Simulation summary

| Formula | Space group | Theory | Result | measured |
|---|---|---|---|---|
| Ta2Ti22O49 | #6 | r2SCAN+U | crystal density 4.39 g cm⁻³; formation energy ΔEcp relative to the most competing phases 31 meV atom⁻¹ | - |
| BaAl2O4 | R-3m | r2SCAN | crystal density 3.95 g cm⁻³; formation energy ΔEcp relative to the most competing phases 87 meV atom⁻¹; cohesive energy 6.18 eV/atom | BaAl2O4 (P63): density 3.99 g/cm³ |
| Bi4Pd3 | #12 | r2SCAN | crystal density 11.57 g cm⁻³; formation energy ΔEcp relative to the most competing phases 17 meV atom⁻¹; cohesive energy 3.31 eV/atom; electronic density of states at the Fermi level N(EF) 0.38 per eV per atom | - |
| In2Pd | #221 | r2SCAN | crystal density 8.71 g cm⁻³; formation energy ΔEcp relative to the most competing phases 58 meV atom⁻¹; cohesive energy 3.40 eV/atom; electronic density of states at the Fermi level N(EF) 0.42 per eV per atom | - |
| WYO4 | #2 | r2SCAN | crystal density 7.12 g cm⁻³; formation energy ΔEcp relative to the most competing phases 98 meV atom⁻¹; cohesive energy 6.83 eV/atom | - |
| SnLiP | #160 | r2SCAN+rVV10 | crystal density 3.87 g cm⁻³; formation energy ΔEcp relative to the most competing phases 59 meV atom⁻¹; cohesive energy 3.24 eV/atom | - |
| K2VP2O8 | #12 | r2SCAN+U | crystal density 2.86 g cm⁻³ | - |
| Ga3Ni3Ge | #166 | r2SCAN | crystal density 8.18 g cm⁻³; formation energy ΔEcp relative to the most competing phases 96 meV atom⁻¹; cohesive energy 4.05 eV/atom; electronic density of states at the Fermi level N(EF) 0.41 per eV per atom | - |
| Cd2CaP2 | #164 | r2SCAN+rVV10 | crystal density 4.92 g cm⁻³; formation energy ΔEcp relative to the most competing phases -110 meV atom⁻¹; cohesive energy 3.12 eV/atom | density 4.87 g/cm³ (CaAl2Si2 type, X-ray density, X-ray diffraction) |
| AlLa4N3 | #107 | r2SCAN | crystal density 6.25 g cm⁻³; formation energy ΔEcp relative to the most competing phases 31 meV atom⁻¹; cohesive energy 5.45 eV/atom; electronic density of states at the Fermi level N(EF) 0.37 per eV per atom | - |
| L12 Pt3Y | #221 | r2SCAN | crystal density 16.28 g cm⁻³; formation energy ΔEcp relative to the most competing phases -60 meV atom⁻¹; cohesive energy 6.35 eV/atom; electronic density of states at the Fermi level N(EF) 0.72 per eV per atom | - |
| langbeinite (sulfate of potash magnesia) | - | r2SCAN | crystal density 2.82 g cm⁻³; formation energy ΔEcp relative to the most competing phases -28 meV atom⁻¹; cohesive energy 4.65 eV/atom | density 2.83 g/cm³ (langbeinite) |
| GaBeAsTe | #160 | r2SCAN+rVV10 | crystal density 5.18 g cm⁻³; formation energy ΔEcp relative to the most competing phases 14 meV atom⁻¹; cohesive energy 3.55 eV/atom | - |
| Pt2Ni3Te | #129 | r2SCAN | crystal density 11.82 g cm⁻³; formation energy ΔEcp relative to the most competing phases 51 meV atom⁻¹; cohesive energy 4.74 eV/atom; electronic density of states at the Fermi level N(EF) 0.93 per eV per atom | - |
| TaCu2AgSe4 | #111 | r2SCAN | crystal density 6.14 g cm⁻³; formation energy ΔEcp relative to the most competing phases 110 meV atom⁻¹; cohesive energy 4.05 eV/atom | - |
| PdGeS | #29 | r2SCAN | crystal density 6.77 g cm⁻³; formation energy ΔEcp relative to the most competing phases -34 meV atom⁻¹; cohesive energy 4.13 eV/atom | - |